First-principles data

| Compound | Symmetry | Theory | Lightness (L*) | a* coordinate in CIELAB color space | b* | C*<sub>ab</sub> |
|---|---|---|---|---|---|---|
| Ba<sub>2</sub>AuIn<sub>3</sub>Al<sub>4</sub> | P-4m2, tetragonal | r2SCAN meta-GGA | 81 | 0.00 | 0.00 | 0.00 |